| Formula | Symmetry | Method | Magnetic moment [μ_B/atom] |
|---|---|---|---|
| tetragonal sodium thioantimonate | P4̄2₁c, #114 | r²SCANh | 0.00 |